thermal ALD of Ti5Si3 on Si/Ti-terminated Ti5Si3(0001) from Ti(N(CH3)2)4, then SiH3N(CH3)2, doses: 10 Pa for 2 s then 100 Pa for 10 s, with 5 s purges / a mean-field microkinetic model on RPBE//rev-vdW-DF2 (worse than guessing on published processes) (remark: this model missed its lab check; the model has no sink for the precursor's carbon, so any that stays limits growth; no growth of Ti5Si3, with solid Si3N4 favoured; that may be false, as this functional puts deposition too far uphill) / net growth per cycle of silicon at a deposition temperature of 400 °C 0.00 atoms/nm² / net growth per cycle of titanium at a deposition temperature of 400 °C 0.00 atoms/nm²
thermal ALD of TiSi2 films on a (021)-oriented, Si-terminated C49-TiSi2 substrate (axes a < c < b) by successive exposures to Ti(CH3)Cl3 and Si3H8, doses: 10 Pa for 2 s then 100 Pa for 10 s, with 5 s purges / a mean-field microkinetic model on RPBE//rev-vdW-DF2 (worse than guessing on published processes) (remark: this model missed its lab check; the model has no sink for the precursor's carbon, so any that stays limits growth; no growth of TiSi2; that may be false, as this functional puts deposition too far uphill) / net growth per cycle of silicon at a deposition temperature of 100 °C 0.00 atoms/nm² / net growth per cycle of titanium at a deposition temperature of 100 °C 0.00 atoms/nm² / net growth per cycle of silicon at a deposition temperature of 200 °C 0.00 atoms/nm² / net growth per cycle of titanium at a deposition temperature of 200 °C 0.00 atoms/nm² / net growth per cycle of silicon at a deposition temperature of 300 °C 0.00 atoms/nm² / net growth per cycle of titanium at a deposition temperature of 300 °C 0.00 atoms/nm²
thermal ALD of TiSi with Ti(C6H6)2 precursor followed by SiH3Cl co-reactant on TiSi(210) (Si termination, cell with b < c < a), doses: 10 Pa for 2 s then 100 Pa for 10 s, with 5 s purges / a mean-field microkinetic model on rev-vdW-DF2 (worse than guessing on published processes) (remark: this model missed its lab check; the model has no sink for the precursor's carbon, so any that stays limits growth; no growth of TiSi, with solid SiC favoured; that may be false, as this functional puts deposition too far uphill) / net growth per cycle of silicon at a deposition temperature of 100 °C 0.00 atoms/nm² / net growth per cycle of titanium at a deposition temperature of 100 °C 0.00 atoms/nm² / net growth per cycle of silicon at a deposition temperature of 200 °C 0.00 atoms/nm² / net growth per cycle of titanium at a deposition temperature of 200 °C 0.00 atoms/nm² / net growth per cycle of silicon at a deposition temperature of 300 °C 0.00 atoms/nm² / net growth per cycle of titanium at a deposition temperature of 300 °C 0.00 atoms/nm²